First-principles data

Within r2SCAN+rVV10, a surface O atom (bonded to Si, and to Hf of the adsorbate; 0.1 Å above the adsorbate-free surface's top heavy atom) beside the adsorbed product of the step O-Hf(MeCp)2(OMe)* + H2O → O-Hf(MeCp)2(OH)* + MeOH (earlier: Hf(MeCp)2Me(OMe) binds at O-H and loses Me as CH4) on (101) surface of α-cristobalite SiO2 with a single-silanol density of 4.9 nm⁻² (adsorbed at an areal density of 0.61/nm²) (remark: the product may have lower forms) is found to have a length of the O–Si bond of 1.60 Å and a bond length between surface O and adsorbate Hf of 1.98 Å.